Computed values

We ran DFT (PBEsol) on PdSeO$_{4}$ [C2/c] (shear strain of +2.4% between the [100] and [010] directions) (remark: doubtful) and found that its electron band mass is 1.96 m₀.
We ran LDA+U on Sr$_{2}$HfTiO$_{6}$ [I4/m] and found that its electron band mass is 0.75 m₀.
When vacancy-ordered double perovskite Cs$_{2}$PdCl$_{6}$ is calculated with DFT (PBE), the electron band mass is 1.11 m₀.
When Pd3P2S8 [P-3m1] (-1.5% biaxial strain in the (0001) plane, other dimensions held) is calculated with PBE+D3(BJ), the electron band mass is 1.12 m₀.
We ran DFT (PBEsol) on KCNSe [Pbcm] and found that its electron band mass is 0.81 m₀.
We ran RPBE+D3 on a 2D form of Bi$_{2}$Te$_{2}$S (+3.6% uniaxial strain along the shortest lattice vector) and found that its electron band mass is 0.10 m₀.
We ran PBE+D3(BJ) on SiO2 [P6222] (+1.5% uniaxial strain along [1-100], other dimensions held) and found that its electron band mass is 0.53 m₀. Measurements on SiO2 (amorphous) find an electron mass of 0.5 m_e (film, tunnelling effective mass, thermally grown thin oxide, Fowler-Nordheim tunnelling).
We ran r²SCAN+rVV10 on YLuSi$_{2}$O$_{7}$ [C2/m] ((100)-plane biaxial strain: -1.5%) and found that its electron band mass is 0.50 m₀.